First-principles data

Within ωB97M-V/SMD//B3LYP-D4 with 12 explicit outer waters plus a DLPNO-CCSD(T) correction found without them, the ligand substitution [TiO(H₂O)₅]²⁺ + C₅H₈O₂ ⇄ [Ti(C₅H₇O₂)(OH)(H₂O)₃]²⁺ + 2 H₂O in aqueous medium (ligand, in any protonation state: acetylacetonate) (remark: not checked against measurements, and ωB97M-V/SMD's mean absolute error on binding constants is 1.8 log units) is found to have a log10(Keq) at T = 25 °C of -3.7.
Within ωB97M-V/SMD//B3LYP-D4 with no outer waters and a literature proton hydration energy, the aqueous equilibrium [AsCl(OH)2] + Cl⁻ + H⁺ ⇌ [AsCl2(OH)] + H2O (remark: not checked against measurements, and ωB97M-V/SMD's mean absolute error on binding constants is 8.1 log units) is found to have a log10(Keq) at T = 25 °C of 0.9 and a standard Gibbs energy of reaction (ΔrG°) at 25 °C of -5.0 kJ/mol.
Within ωB97M-V/SMD//B3LYP-D4 with 12 explicit outer waters, [WO₂(OH)₂(H₂O)₂](aq) + C₆H₆O₃ ⇌ [WO₂(C₆H₅O₃)(OH)(H₂O)](aq) + 2 H₂O (ligand, in any protonation state: maltolate) (remark: not checked against measurements, and ωB97M-V/SMD's mean absolute error on binding constants is 1.8 log units) is found to have a log10(Keq) at T = 25 °C of 7.1 and a standard Gibbs energy of reaction (ΔrG°) at 25 °C of -40.7 kJ/mol.
the ligand exchange [Ti(OH)₄(H₂O)₂] + C₂F₃O₂⁻ + H⁺ → [TiO(C₂F₃O₂)(OH)(H₂O)₃] + H₂O in water (ligand, in any protonation state: trifluoroacetate) was studied in ωB97M-V/SMD//B3LYP-D4 with 12 explicit outer waters plus a DLPNO-CCSD(T) correction found without them (remark: not checked against measurements, and ωB97M-V/SMD's mean absolute error on binding constants is 1.8 log units), where its log10(Keq) at T = 25 °C equals 15.3.
Within ωB97M-V/C-PCM//B3LYP-D4 with no outer waters, the aqueous-phase conversion of [SiO(OH)₃]⁻ to [Si(C₆H₄O₂)(OH)₃]⁻ by C₆H₆O₂ with release of H₂O (ligand, in any protonation state: catecholate) (remark: not checked against measurements, and ωB97M-V/SMD's mean absolute error on binding constants is 8.1 log units) is found to have a log10(Keq) at T = 25 °C of 8.4.
Within r2SCAN-D4/SMD//B3LYP-D4 with 12 explicit outer waters, the aqueous ligand substitution [MoOCl₂(H₂O)₃] + H⁺ + Cl⁻ → [MoCl₃(OH)(H₂O)₂] + H₂O (remark: not checked against measurements, and ωB97M-V/SMD's mean absolute error on binding constants is 1.8 log units) is found to have a log10(Keq) at T = 25 °C of 2.1.
Within r2SCAN-D4/SMD//B3LYP-D4 with no outer waters, the aqueous-phase conversion of [VO(O₂)(OH)₂]⁻ to [VO(O₂)₂(H₂O)]⁻ by H₂O₂ with release of H₂O (ligand, in any protonation state: peroxide) (remark: not checked against measurements, and ωB97M-V/SMD's mean absolute error on binding constants is 8.1 log units) is found to have a log10(Keq) at T = 25 °C of 6.2.
Within ωB97M-V/C-PCM//B3LYP-D4 with no outer waters, the solution equilibrium [WO₃F(OH)]^2- + HF <=> [WO₂F₂(OH)₂]^2- with water as the solvent (remark: not checked against measurements, and ωB97M-V/SMD's mean absolute error on binding constants is 8.1 log units) is found to have a log10(Keq) at T = 25 °C of 11.0.